alpha-Al₂O₃, Mg_Al–Mg_Al center, charge +1, spin 3/2, about C1 symmetry, nucleus: O with 3 Al at 1.86 to 2.19 Å and 1 Mg at 1.97 Å, 2.95 Å from the atom with the most spin by DFT-HSE06 (remark: the ground state is unsure) => p-orbital spin population in the atom's PAW sphere 0.567 electrons
hexagonal BN, Be_B–Be_B center, at the measured lattice, charge 0, spin 1, about C1 symmetry, nucleus: N with 2 B at 1.42 to 1.43 Å and 1 Be at 1.60 Å, 2.54 Å from the atom with the most spin by DFT-HSE06 => p-orbital spin population in the atom's PAW sphere 0.109 electrons
monoclinic HfO₂, vanadium on the Hf site, charge -2, spin 3/2, about C1 symmetry, nucleus: O with 3 Hf at 2.09 to 2.19 Å and 1 V at 2.20 Å, 2.2 Å from the atom with the most spin by DFT-HSE06 => p-orbital spin population in the atom's PAW sphere 0.001 electrons
alpha-quartz SiO2 [P3221], Re on Si's site, charge +2, spin 1/2, about C2 symmetry, nucleus: O with 1 Si at 1.72 Å and 1 Re at 1.77 Å, 1.77 Å from the atom with the most spin, mean of 2 alike by DFT-HSE06 => p-orbital spin population in the atom's PAW sphere 0.041 electrons
MgO [Fm3̄m, No. 225], v_Mg–Ti_Mg center, charge +2, spin 1, about C2v symmetry, nucleus: O with 6 Mg at 2.08 to 2.14 Å, 2.95 Å from the atom with the most spin, mean of 4 alike by DFT-HSE06 (remark: HSE06, which gave the structure, may spread the hole too far) => p-orbital spin population in the atom's PAW sphere 0.025 electrons
beta-Si3N4 [P63/m], Hf on Si's site next to Si on N's site, charge -2, spin 1/2, on the N site with 3 Si at a mean 1.74 Å, about C1 symmetry, nucleus: N with 3 Si at 1.70 to 1.81 Å, 4.16 Å from the atom with the most spin by DFT-HSE06 => p-orbital spin population in the atom's PAW sphere 0.026 electrons
monoclinic Ga₂O₃, Gaᵢ–Ca_Ga center, charge +1, spin 1/2, on the Ga site with 6 O at a mean 2.00 Å, about C1 symmetry, nucleus: O with 3 Ga at 1.84 to 1.94 Å, 2.91 Å from the atom with the most spin by DFT-HSE06 (remark: this charge is never the stable one) => p-orbital spin population in the atom's PAW sphere 0.064 electrons
rutile SnO₂, Ta_Sn–Al_Sn center, charge +1, spin 1/2, about Cs symmetry, nucleus: O with 1 Al at 2.03 Å and 2 Sn at 2.21 to 2.25 Å, with the most spin by DFT-HSE06 => p-orbital spin population in the atom's PAW sphere 0.699 electrons
A-type La₂O₃, N_O–Al_La center, charge +2, spin 1/2, on the O site with 4 La at a mean 2.39 Å, about C1 symmetry, nucleus: N with 1 O at 1.37 Å, 1 Al at 1.94 Å and 2 La at 2.65 to 2.88 Å, part of the defect and with the most spin by DFT-HSE06 => p-orbital spin population in the atom's PAW sphere 0.438 electrons
sinoite (Si₂N₂O), N_O–N_O center, charge -1, spin 1/2, about Cs symmetry, nucleus: N with 2 Si at 1.70 Å, part of the defect and with the most spin by DFT-HSE06 (remark: this charge is never the stable one) => p-orbital spin population in the atom's PAW sphere 0.522 electrons
baddeleyite (ZrO₂), Ag_Zr, charge 0, spin 1/2, about C1 symmetry, nucleus: O with 3 Zr at 2.08 to 2.18 Å, 2.7 Å from the atom with the most spin by DFT-HSE06 (remark: a lower, rearranged state exists) => p-orbital spin population in the atom's PAW sphere 0.021 electrons
wurtzite GaN [P6₃mc, No. 186], v_N–In_Ga center, charge 0, spin 1/2, about Cs symmetry, nucleus: N with 4 Ga at 1.93 to 1.96 Å, 3.85 Å from the atom with the most spin, mean of 2 alike by DFT-HSE06 => p-orbital spin population in the atom's PAW sphere 0.012 electrons
rutile GeO₂, v_O–N_O center, charge 0, spin 1/2, about C2v symmetry, nucleus: O with 3 Ge at 1.87 to 1.93 Å, 3.99 Å from the atom with the most spin, mean of 4 alike by DFT-HSE06 (remark: this charge is never the stable one) => p-orbital spin population in the atom's PAW sphere 0.008 electrons
bixbyite In₂O₃, Oᵢ–Ga_In center, charge +1, spin 1/2, on the In site with 6 O at a mean 2.19 Å, about C1 symmetry, nucleus: O with 1 O at 1.32 Å, 1 Ga at 2.01 Å and 1 In at 2.43 Å, part of the defect and with the most spin by DFT-HSE06 => p-orbital spin population in the atom's PAW sphere 0.477 electrons
zircon-type HfSiO₄, v_O–Si_Hf center, charge -1, spin 1/2, about C1 symmetry, nucleus: O with 2 Si at 1.65 to 1.75 Å and 1 Hf at 2.35 Å, 1.75 Å from the atom with the most spin by DFT-HSE06 => p-orbital spin population in the atom's PAW sphere 0.035 electrons
rutile TiO2 [P42/mnm], Mg on Ti's site next to a vacancy of O, charge -1, spin 1/2, about C1 symmetry, nucleus: O with 3 Ti at 1.88 to 2.05 Å, 2.05 Å from the atom with the most spin, mean of 2 alike by DFT-HSE06 => p-orbital spin population in the atom's PAW sphere -0.006 electrons
wurtzite AlN [P63mc], Ga on Al's site next to Li on Al's site, charge +1, spin 3/2, about Cs symmetry, nucleus: N with 2 Al at 1.89 Å, 1 Ga at 1.96 Å and 1 Li at 2.08 Å, 3.48 Å from the atom with the most spin by DFT-HSE06 => p-orbital spin population in the atom's PAW sphere 0.474 electrons
wurtzite ZnO [P6₃mc, No. 186], N_O–In_Zn center, charge +1, spin 1/2, about C1 symmetry, nucleus: O with 4 Zn at 1.96 to 2.05 Å, 3.19 Å from the atom with the most spin by DFT-HSE06 => p-orbital spin population in the atom's PAW sphere 0.040 electrons
zircon-type ZrSiO₄, Hᵢ–La_Zr center, charge +1, spin 1/2, about C1 symmetry, nucleus: O with 1 Si at 1.67 Å and 2 Zr at 2.24 to 2.29 Å, 2.4 Å from the atom with the most spin by DFT-HSE06 (remark: this charge is never the stable one) => p-orbital spin population in the atom's PAW sphere 0.323 electrons
InGaZnO₄ [P2/m, No. 10], W_In, Ga and Zn ordered in rows, charge +1, spin 1, on the In site with 6 O at a mean 2.19 Å, about C2h symmetry, nucleus: O with 1 Ga at 1.95 Å and 3 In at 2.20 to 2.24 Å, 3.99 Å from the atom with the most spin, mean of 2 alike by DFT-HSE06 (remark: sensitive to the k-mesh) => p-orbital spin population in the atom's PAW sphere 0.007 electrons
HfZrO₄ [Pc, No. 7], Y_Zr–Ga_Hf center, polar orthorhombic phase, Hf and Zr in alternate (001) planes, charge -1, spin 1/2, about C1 symmetry, nucleus: O with 1 Ga at 2.00 Å, 1 Hf at 2.29 Å and 1 Y at 2.42 Å, with the most spin by DFT-HSE06 (remark: this charge is never the stable one) => p-orbital spin population in the atom's PAW sphere 0.658 electrons
cubic Y₂O₃ [Ia3̄, No. 206], N_O–Ge_Y center, charge +3, spin 1/2, on the Y site with 6 O at a mean 2.28 Å, about C1 symmetry, nucleus: O with 1 Ge at 1.93 Å and 3 Y at 2.35 to 2.40 Å, 2.93 Å from the atom with the most spin by DFT-HSE06 => p-orbital spin population in the atom's PAW sphere 0.010 electrons